Calculated properties

In5AlP5Sb [Pmm2], +1% uniaxial strain along [100]
functional: HSE
calculated band gap: 0.92 eV

NbRh2 [I4/mmm]
functional: MACE-MPA-0 (machine-learned potential)
bulk modulus: 219 GPa